DFT results

Q: What does PBE give for double perovskite Ca2AlTaO6?
A: The ε(0) is 24.2.
Measurements on Ca(Al0.5Ta0.5)O3 (alloy, perovskite, P21/c) find a static permittivity of 20 (ceramic, microwave frequency).

Q: What does BEEF-vdW give for K2Te (Fm-3m)?
A: The cell parameter a is 8.306 Å.
When K2Te (Fm-3m) is measured, a = 8.168 Å (antifluorite).